Calculated properties

According to r2SCAN+U, AgCuF6Pt (P42nm) has a formation energy of -1.46 eV atom⁻¹. At the r2SCAN level, BFe3Pa (Pm-3m) shows a Bader volume averaged over Pa sites of 18.6 Å³, a Bader volume averaged over Fe sites of 11.6 Å³ and a Bader volume averaged over B sites of 8.4 Å³. At the r2SCAN level, Ga2N2NbTi3 (P3m1) shows an ε″ (interband, 3 eV) of 13 and an ε″ (interband, 5 eV) of 12. At the r2SCAN level, AuBa6Rh2 (C2/m) shows a ⟨ε2^inter⟩ (800–2500 nm) of 20. At the r2SCAN+rVV10 level, BrHHfS (R3m) shows an electron effective mass in the ab plane of 1.4 mₑ and an electron effective mass along [001] of 0.55 mₑ. At the r2SCAN+rVV10 level, In2Se4Te (I4/m) shows a principal component of the electric field gradient at the selenium site of -8.89 ×10²¹ V/m² and an electric field gradient asymmetry η at the selenium nucleus of 0.04. According to r2SCAN, Y3Ir2Ge4 (C2/m) has an unscreened Drude plasma energy of 2.85 eV, a minimum Drude plasma frequency over polarization directions of 2.15 eV, a lowest plasmon frequency of 16.47 eV, a solar absorptivity of the opaque material of 49 %, a luminous transmittance T_lum for a 10 nm thin film of 28 % and a hyperbolic window width of 0.00 eV. According to r2SCAN shifted to the HSE06 gap+SOC, K2YbI4 (I4/mmm) has a n⊥c (λ = 589 nm) of 1.84 and a refractive index at 589 nm for light polarized along c of 1.77. According to r2SCAN, C4PtSc3 (Immm) has a C44 of 135 GPa, a C55 of 108 GPa and a C66 of 127 GPa. At the r2SCAN+rVV10 shifted to the HSE06 gap level, Pb2CuO2BrCl (Cm) shows a computed absorption threshold measured from the band-gap energy of 0.16 eV, an E_onset (direct absorption, α = 10/μm) of 2.36 eV, an α_direct at λ = 589 nm of 0.00 per μm and an ideal PCE at 0.5 μm absorber thickness (direct transitions only) of 15.6 %. At the r2SCAN level, AgCaF3 (Pnma) shows a Bader volume averaged over Ag sites of 19.7 Å³, a Bader volume averaged over Ca sites of 11.4 Å³ and a Bader volume averaged over F sites of 14.7 Å³. At the r2SCAN level, Au6In2Pd (C2/m) shows a Pd–In nearest-neighbor distance of 2.83 Å and a dNN(Au–Au) of 2.85 Å. At the r2SCAN level, La3NPd (Pnma) (remark: metallic, and in good metals electrons carry most of the heat) shows a B/G of 3.54, a speed of sound (longitudinal) of 3.74 km/s, a transverse elastic wave velocity vt of 1.69 km/s, a mean sound speed of 1.91 km/s, a Debye temp. of 195 K and a minimal lattice thermal conductivity (k_min) of 0.46 W/(m·K). According to r2SCAN, HfAg2Zn9 (R-3m) has a plasma frequency of 3.61 eV, a Fermi-surface rms average of vF of 5.08 ×10⁵ m/s, a figure of merit ρ0λ of 21.6 ×10⁻¹⁶ Ω m², a min. plasma freq. of 3.36 eV, a maximum Drude plasma frequency of 3.73 eV and an electrical resistivity times electron mean free path (ρ·λ) for transport along the best axis of 19.9 ×10⁻¹⁶ Ω m². At the r2SCAN+rVV10 level, AsBi3Ga4 (P-43m) shows a principal component of the electric field gradient at the gallium site of -0.28 ×10²¹ V/m², an electric field gradient asymmetry η at the gallium nucleus of 0.00, a modulus of the gallium nuclear quadrupole coupling e²Qq/h of 1.17 MHz, a maximum gallium nuclear quadrupole resonance (NQR) frequency of 0.587 MHz, a principal component of the electric field gradient at the bismuth site of -5.45 ×10²¹ V/m² and an electric field gradient asymmetry η at the bismuth nucleus of 0.00. At the r2SCAN+rVV10 level, C10H30N4NiO6 (P-1) shows an a-axis hole effective mass of 9.6 mₑ. At the r2SCAN+U level, SrMn3O(PO4)3 (P21/m) shows a B/G of 1.99, a speed of sound (longitudinal) of 6.13 km/s, a transverse elastic wave velocity vt of 3.37 km/s, a mean sound speed of 3.75 km/s, a Debye temp. of 488 K and a minimal lattice thermal conductivity (k_min) of 1.4 W/(m·K). According to r2SCAN, Au6Pd5Zn (Cmmm) has a volume of 16.1 Å³/atom. According to r2SCAN+rVV10, NbPbRbSe4 (P21/m) has a Nb–Se nearest-neighbor distance of 2.39 Å, a Pb–Se nearest-neighbor distance of 3.04 Å and a Rb–Se nearest-neighbor distance of 3.40 Å. At the r2SCAN level, O2PdSr (Cmme) shows a DOS at the Fermi level of 0.38 per eV per atom. At the r2SCAN+U shifted to the HSE06 gap level, Ni5O15Sr6 (R32) shows a refractive index extrapolated to infinite wavelength of 2.30, an ion-clamped dielectric constant of 5.27, a refractive index n (λ = 589 nm) of 2.50, an optical anisotropy Δn in the long-wavelength limit of 0.191, an optical birefringence at 589 nm of 0.258 and an E_onset (direct absorption, α = 1/μm) of 2.42 eV. At the r2SCAN level, Bi4Cl2I2O16Te2 (Cc) shows an energy offset between the first and second valence bands of 0.00 eV. At the r2SCAN+U level, K2NpO6Sn (Fm-3m) shows a 5s-projected electron count per Sn site in the occupied bands of 0.7, an occupied Sn 5s band centre relative to the VBM of -6.42 eV, a 5p-projected electron count per Sn site in the occupied bands of 0.9, an occupied Sn 5p band centre relative to the VBM of -3.62 eV, a 2p-projected electron count per O site in the occupied bands of 4.8 and an occupied O 2p band centre relative to the VBM of -1.80 eV. According to r2SCAN, CrGeNO (P4/mmm) has a volume of 10.7 Å³/atom.